Sn2LiNaBr6 (space group R3) was studied in HSE06, where its Debye temperature (elastic) equals 107.7 K. Within HSE06+BSE, cristobalite-type AlPO4 (space group I-4) (-3% biaxial strain in the (001) plane) is found to have an electron–hole binding energy of the lowest direct excitonic state of 1.518 eV and a refractive index at 589 nm including excitonic effects of 1.563. As measured, unstrained AlPO4 (berlinite) has a refractive index of 1.529 (at 589 nm, single tabulated index). Within SCAN, Ga3AlFe4Ge4 (space group I4mm) is found to have a theoretical energy gap of 0.00 eV. Within LDA (VWN), RbNa2SbO4 (space group I-42m) is found to have a theoretical energy gap of 2.61 eV. GaSF (space group R3m) was studied in DD-RSH-CAM, where its theoretical direct band gap equals 5.761 eV. PtRh5 (space group P4/mmm) was studied in MS-PBEl, where its E_form equals -0.02 eV per atom. YCaC4 (space group Cmmm) (+2% uniaxial strain along [001]) was studied in r2SCAN+D3(BJ), where its mean atomic volume equals 14.6 Å3/atom. MnCo2Al (space group Fm-3m) (+1.6% biaxial strain in the (001) plane) was studied in r²SCAN, where its D_calc equals 7.196 g cm⁻³, its mean distance to the closest neighbouring atom equals 2.465 Å, its shortest Al–neighbor distance in the first coordination shell equals 2.465 Å, its maximum distance from Al to its first-shell neighbors equals 2.465 Å and its out-of-plane strain normal to (001) equals -1.544 %.